Computed values

PBEsol ΔSCF on r2SCAN+rVV10 geometries gives an N atom (in H2HfI2N; bonded to 2 H and Hf; accepting an H bond from O) of the adsorbed product of the step O-HfI3* + NH3 → O-HfI2(NH2)* + HI (earlier: HfI4 binds at O-H and loses I as HI) on α-cristobalite SiO2(101) with 4.9 single silanols per nm² (coverage 0.61 per nm²) (remark: not checked against measurements; the product may have lower forms) a ΔBE(N 1s) vs. gas-phase NH3 (reference N bonded to 3 H) of -1.64 eV.